Zr2As (space group I4/mmm), on the lattice of Ti2As; rev-vdW-DF2; N(E) within ~0.2 eV of E<sub>F</sub> 0.478 states/eV per atom
tetragonal MoTi<sub>2</sub> (space group I4/mmm); optB88-vdW; N(E) within ~0.2 eV of E<sub>F</sub> 1.668 states/eV per atom; average v<sub>F</sub> 2.522 10⁵ m/s
B2 ZnLu (space group Pm-3m); LDA; N(E) within ~0.2 eV of E<sub>F</sub> 0.905 states/eV per atom; average v<sub>F</sub> 3.625 10⁵ m/s; G<sub>H</sub> 42.19 GPa; Hill-averaged Young's modulus 108.2 GPa; elastic stiffness coefficient c<sub>11</sub> 115.5 GPa; elastic stiffness coefficient c<sub>12</sub> 66.59 GPa
Rh2PtGa (space group P4/mmm), on the lattice of Rh2PtSn; r2SCAN+SOC; N(E) within ~0.2 eV of E<sub>F</sub> 0.872 states/eV per atom; average v<sub>F</sub> 3.550 10⁵ m/s
rhombohedral MgSn<sub>3</sub>SSe<sub>3</sub> (space group R3m); PBEsol; N(E) within ~0.2 eV of E<sub>F</sub> 0.043 states/eV per atom
orthorhombic TaHf<sub>2</sub>N<sub>3</sub> (space group Immm); HLE17; N(E) within ~0.2 eV of E<sub>F</sub> 0.329 states/eV per atom
orthorhombic Cu<sub>3</sub>Ge, -1.5% [001] uniaxial strain; vdW-DF3-opt1; N(E) within ~0.2 eV of E<sub>F</sub> 0.267 states/eV per atom; ΔE vs. the undeformed cell 1.005 meV atom⁻¹; uniaxial tensile stress (negative in compression) -1.530 GPa
monoclinic In<sub>3</sub>Se<sub>2</sub>S<sub>2</sub> (space group C2/m), -4.5% biaxial strain in (001), no Poisson relaxation; SG4; N(E) within ~0.2 eV of E<sub>F</sub> 0.177 states/eV per atom
trigonal PbSn<sub>2</sub>Si (space group P3m1); BEEF-vdW; N(E) within ~0.2 eV of E<sub>F</sub> 0.236 states/eV per atom
rhombohedral PtCoSi<sub>4</sub> (space group R-3m); HSEsol+SOC; N(E) within ~0.2 eV of E<sub>F</sub> 0.146 states/eV per atom
cubic AlTe (space group Fm-3m), -0.75% [001] uniaxial strain; HSE06; N(E) within ~0.2 eV of E<sub>F</sub> 0.421 states/eV per atom; average v<sub>F</sub> 10.07 10⁵ m/s; ΔE vs. the undeformed cell 0.584 meV atom⁻¹; uniaxial tensile stress (negative in compression) -0.952 GPa
LaGeS (space group P4/nmm); rMS-RPBEl; N(E) within ~0.2 eV of E<sub>F</sub> 0.422 states/eV per atom
tetragonal NiNbGe (space group P4/nmm); LDA; N(E) within ~0.2 eV of E<sub>F</sub> 0.844 states/eV per atom
orthorhombic RhMo (space group Cmmm), lattice parameters set to VRh values; PBEsol; N(E) within ~0.2 eV of E<sub>F</sub> 0.829 states/eV per atom; average v<sub>F</sub> 3.728 10⁵ m/s; direction-averaged Drude plasma frequency 5.658 eV; ⟨ρλ⟩ (orientational average) 7.646 10⁻¹⁶ Ω m²
tetragonal FeZnSe<sub>2</sub> (space group P-4m2); r2SCAN-L (remark: not the ground state); N(E) within ~0.2 eV of E<sub>F</sub> 0.479 states/eV per atom; average v<sub>F</sub> 2.009 10⁵ m/s; spin polarization P close to the Fermi level -97.37 %; largest local magnetic moment (spin contribution) 3.327 μB
tetragonal MoWTa<sub>4</sub> (space group P4/mmm); PBEsol; N(E) within ~0.2 eV of E<sub>F</sub> 0.944 states/eV per atom; G<sub>H</sub> 60.23 GPa; Hill-averaged Young's modulus 166.3 GPa; elastic stiffness coefficient c<sub>11</sub> 354.2 GPa; elastic stiffness coefficient c<sub>12</sub> 170.9 GPa; elastic stiffness coefficient c<sub>13</sub> 176.8 GPa
B2 MnRh; SOGGA11; N(E) within ~0.2 eV of E<sub>F</sub> 0.847 states/eV per atom; average v<sub>F</sub> 3.711 10⁵ m/s; spin polarization P close to the Fermi level 81.39 %; largest local magnetic moment (spin contribution) 3.445 μB [lab value: MnRh (tetragonal CuAu (L1_0) type, P4/mmm): ordered moment 2.3 μB (for Mn, 77 K, neutron diffraction)]
trigonal MoNaCsCl<sub>6</sub> (space group P312), (0001) biaxial strain, ε = -1.2%; TASK (remark: doubtful: the run may have ended in a false, metastable or unconverged electronic or spin state); N(E) within ~0.2 eV of E<sub>F</sub> 0.814 states/eV per atom; spin polarization P close to the Fermi level 100 %; largest local magnetic moment (spin contribution) 1.913 μB
In2Ga2Sb3As (space group P3m1), +3% biaxial strain in the (0001) plane; MS-PBEl; N(E) within ~0.2 eV of E<sub>F</sub> 0.085 states/eV per atom; average in-plane stress (σ<sub>xx</sub> + σ<sub>yy</sub>)/2 (tensile > 0) 2.748 GPa
orthorhombic AlCuPd<sub>2</sub> (space group Cmmm); HSE06; N(E) within ~0.2 eV of E<sub>F</sub> 0.217 states/eV per atom; average v<sub>F</sub> 10.04 10⁵ m/s
orthorhombic InPt<sub>2</sub>Zn (space group Pmm2), lattice parameters set to MgPt<sub>2</sub>In values; SCAN; N(E) within ~0.2 eV of E<sub>F</sub> 0.266 states/eV per atom; average v<sub>F</sub> 10.93 10⁵ m/s
hexagonal In<sub>5</sub>Sr (space group P6/mmm); HSE06; N(E) within ~0.2 eV of E<sub>F</sub> 0.479 states/eV per atom
MAX-phase GaMo<sub>2</sub>C, +2% strain along the [1-100] axis, no transverse cell relaxation; PBEsol; N(E) within ~0.2 eV of E<sub>F</sub> 0.577 states/eV per atom; ΔE vs. the undeformed cell 5.038 meV atom⁻¹; uniaxial tensile stress (negative in compression) 6.103 GPa
tetragonal ScCaAs (space group P4/nmm); PBEsol; N(E) within ~0.2 eV of E<sub>F</sub> 1.007 states/eV per atom; G<sub>H</sub> 40.89 GPa; Hill-averaged Young's modulus 99.43 GPa; elastic stiffness coefficient c<sub>11</sub> 108.5 GPa; elastic stiffness coefficient c<sub>12</sub> 32.44 GPa; elastic stiffness coefficient c<sub>13</sub> 33.32 GPa